{"formula": "methyl-terminated amorphous SiO2 with residual OH (2.8 Si-CH3 and 1.4 OH per nm²), a model of SiOCH", "case": "reaction O-H* + Ru(EtCp)(dmpd) → O-Ru(EtCp)* + Hdmpd (Ru(EtCp)(dmpd) = (2,4-dimethylpentadienyl)(ethylcyclopentadienyl)ruthenium), supercell area 1.45 nm², p_gas = 10 Pa", "xc": "transition-state theory on rev-vdW-DF2//r2SCAN+rVV10", "remark": "not checked against measurements; one patch of a glass that a learned potential made; the slab may have a lower form", "Arrhenius desorption energy E_des of the gaseous product, T = 250 °C [eV]": 1.60, "lg(k_des/s⁻¹) for gaseous product desorption, T = 250 °C": 4.3}